Simulation summary

- LiTcF6 (space group Fm-3m), neutral Tc-on-Li antisite, 32-atom cell, from the pure elements: OFR2 (remark: doubtful: it includes the strain energy of another functional's geometry) formation energy 3.95 eV
- Y3PdZn3Si2 (yttrium palladium zinc silicide) (space group #157), neutral Si-site vacancy (VSi), pure-element reservoirs, 27-atom supercell: PET-MAD-S 1.6 (machine-learned potential) formation energy 2.37 eV
- Ca3AuIn3Ge2 (calcium gold indium germanide) (space group #157), neutral Ge-site vacancy (VGe), pure-element reservoirs, 27-atom supercell: DFT (PBEsol) formation energy 1.28 eV
- intermetallic Mg12InSn3 (space group #123), neutral Sn-on-Mg antisite (SnMg) (site 3 of 5), pure-element reservoirs, 32-atom supercell: DFT (PBEsol) formation energy 0.10 eV